Computed values

* Al adatom on Al/Sc-terminated C15 Al2Sc(110), ideal cut, lowest-energy termination: r2SCAN + transition-state theory with r2SCAN vibrations (remark: this method missed its lab check on pure metals' adatoms; uses lower magnetic states in which it wasn't relaxed; this ideal face wouldn't be stable in equilibrium) log₁₀(D∥ / cm² s⁻¹) of the defect at 300 °C, parallel to [-110] -17.1